Computed values

With DFT (r2SCAN), we obtain for ZrSrSiO$_5$ (#15) (non-spin-polarized) a density of 4.41 g/cm³ and a cohesive energy of 6.71 eV/atom.
With DFT (r2SCAN), we obtain for Na$_2$SrGeSb$_2$P$_6$O$_{24}$ (#12) a density of 3.73 g/cm³ and a cohesive energy of 5.08 eV/atom.
Calculations on Sn$_2$Nb$_2$Ti$_2$HfB$_8$ (#187) with DFT (r2SCAN) yield a density of 7.54 g/cm³, an energy above competing phases of 96 meV/atom, a cohesive energy of 6.43 eV/atom and a states at Fermi level of 0.27 per eV per atom.
Calculations on Al$_4$BeMg$_3$Si$_4$C$_9$ (#63) with DFT (LDA) yield a density of 3.16 g/cm³.
With DFT (r2SCAN), we obtain for Ga$_2$BeIr$_3$ (#99) a density of 15.64 g/cm³, an energy above competing phases of -1 meV/atom, a cohesive energy of 5.65 eV/atom and a states at Fermi level of 0.15 per eV per atom.
With DFT (r2SCAN), we obtain for GaMg$_2$PN$_4$ (#31) a density of 3.88 g/cm³, an energy above competing phases of 34 meV/atom and a cohesive energy of 4.57 eV/atom.
Experiment gives RuAsSe (P21/c) a density of 8.11 g/cm³ (arsenopyrite type, 298 K, X-ray density). Calculations on RuAsSe (#14) with DFT (r2SCAN) yield a density of 7.99 g/cm³ and a cohesive energy of 4.38 eV/atom.
With DFT (r2SCAN), we obtain for Pt2PdSi (Pnma) a density of 14.79 g/cm³, an energy above competing phases of 36 meV/atom, a cohesive energy of 5.60 eV/atom and a states at Fermi level of 0.24 per eV per atom.
With DFT (PBEsol), we obtain for NiZr$_4$Ge (#97) a density of 7.38 g/cm³, an energy above competing phases of 44 meV/atom and a states at Fermi level of 1.14 per eV per atom.
With DFT (r2SCAN), we obtain for Zr2O (P-3m1) a density of 6.83 g/cm³, a cohesive energy of 6.65 eV/atom and a states at Fermi level of 0.279 per eV per atom.
With DFT (r2SCAN), we obtain for Sc$_2$Ba$_2$O$_5$ (#65) a density of 5.25 g/cm³, an energy above competing phases of 40 meV/atom and a cohesive energy of 6.33 eV/atom.
Calculations on MgCoCrO4 (Imma) with DFT (r2SCAN) yield a density of 4.78 g/cm³, an energy above competing phases of 14 meV/atom and a cohesive energy of 5.26 eV/atom.